| crystal | symmetry | case | functional | remark | result |
|---|---|---|---|---|---|
| orthorhombic C14H8N2Se3 | Pca2_1 | pressurized to 2 GPa | rVV10 | doubtful | hole mass (harmonic mean over directions) 4.355 m_e |
| tetragonal Pb3 S2 Se1 Sn1 Te1 | I4mm | - | DFT (r2SCAN) | - | density 7.125 g/cm³; mean distance to the nearest neighbour 2.871 Å; lattice constant a 6.149 Å; lattice constant c 24.93 Å; mean distance from the Sn site to its first shell of neighbours 2.847 Å |
| TiWInC | P63mc | - | SevenNet-0 (machine-learned potential) | - | elastic constant C44 52.50 GPa; Poisson's ratio (Hill average) 0.323; longitudinal speed of sound in a polycrystal 4.801 km/s; transverse speed of sound in a polycrystal 2.454 km/s; elastic Debye temperature 333.0 K |
| tetragonal Bi1 N1 O1 Zn1 | P4/nmm | pressurized to 12 GPa | DFT (r2SCAN) | - | onset of strong absorption (10 per μm) 2.337 eV; reflectance at 589 nm 34.15 %; refractive index at 589 nm 3.803; extinction coefficient at 589 nm 0.175; refractive index at 193 nm 1.841; extinction coefficient at 193 nm 1.850 |